| Formula | Space group | System | Functional | Remark | Result |
|---|---|---|---|---|---|
| L12 Ni3Al | - | biaxial ε∥ = -0.8%, (001) plane | DFT-HSE06 | without LO-TO splitting | top zone-centre optical mode 340 1/cm |
| TaWN2 | P31m | - | DFT-PBEsol | - | average volume per atom 11.0 Å³/atom |
| FeF4 | Cmmm, orthorhombic | -0.75% uniaxial deformation along [100] | rVV10 | not the ground state | magnetic moment per atom 0.00 μB/atom |
| In2NSb | R3m, rhombohedral | - | DFT-PBEsol | without LO-TO splitting | top zone-centre optical mode 555 1/cm |